{"compound": "aqueous cleavage of the Ge-Ge bond of GeH3-GeH3 (a cluster model of germanium) by F⁻ with NH4⁺", "system": "direct mechanism with no adduct intermediate, 3 additional explicit waters, preformed etchant complex at 1 mol/L", "method": "ωB97M-V/SMD//B3LYP-D4", "remark": "this method missed its lab check; ωB97M-V's barriers for Ge and SiGe are far above those from measured etch rates", "ΔG‡(25 °C, largest rise from reactants or any earlier minimum) [kJ/mol]": 150.1, "log10 of the Eyring rate constant per bond (s⁻¹) at 25 °C and 1 M preassociated etchant": -13.5}
{"compound": "amorphous InGaZnO4 (cooled at 3 K/ps)", "system": "Ga atom (bonded to 4 O; 3.71 Å from the defect) at an O vacancy (charge +2; the missing O was bonded to 2 Ga and 2 Zn; nearest metals Ga at 2.1 Å, Zn at 2.2 Å, Zn at 2.3 Å, Ga at 2.4 Å and In at 3.4 Å)", "method": "HSE06 on r2SCAN geometries", "remark": "such values missed their lab check; a learned potential made the glass", "⁷¹Ga C_Q [MHz]": 19.5}
{"compound": "tantalum mononitride", "space_group": "P-6m2", "system": "vacancy-mediated Pd diffusion, on the N sublattice, in a pair with one N vacancy", "method": "DFT-r2SCAN", "remark": "not checked against measurements; the host rearranges differently round the pair and the lone vacancy", "impurity–vacancy binding energy (positive if attractive) [eV]": 0.94}
{"compound": "monoclinic hafnium dioxide", "space_group": "P2_1/c", "system": "Ti_Hf, charge-neutral", "method": "PBEsol (partly with r2SCAN force constants) + T-matrix", "remark": "not checked against measurements; the host's anharmonic force constants fit less well than usual", "minimum resonant phonon-scattering frequency, sharp or broad, from the phase shifts δ(ω) [THz]": 6.0}